Calculated properties

Within RPBE, C at the Σ3 (111)[1-10] symmetric tilt grain boundary in bcc W (1.44 solute atoms per nm²) (remark: the same calculation in r2SCAN missed its lab check) is found to have a min. E_seg, E(most stable segregation site) − E(most stable site in bulk W) of -2.89 eV.